Calculated properties

Crystal, System, Functional, Remark, s-projected atomic spin population (PAW sphere) [electrons], p component of the local spin magnetization in the PAW sphere [electrons], Local d spin magnetization in the PAW sphere [electrons]
amorphous InGaZnO4 of low density (4.75 g/cm³), "In atom (neighbours O at 2.05, 2.12, 2.16 and 2.24 Å; nearest metal Ga at 2.98 Å; 1.83 Å from the defect) with the most spin in its sphere at an O vacancy (charge +1; the missing O was bonded to 3 In; nearest metals In at 1.8 Å, In at 2.0 Å, In at 2.2 Å, Zn at 3.2 Å and Zn at 3.4 Å)", HSE06 on r2SCAN geometries, a learned potential made the glass; this form is never the stable one in HSE06, 0.090, 0.077, 0.007